Simulation summary

LDA run on an antiparallel bilayer of H-WTe2 on HfS2 sliding from AbC AcA to AbC BaB stacking, sites lettered from the bottom, anions in capitals, strained to a common lattice (remark: not checked against measurements) finished: cell parameter a = 3.516 Å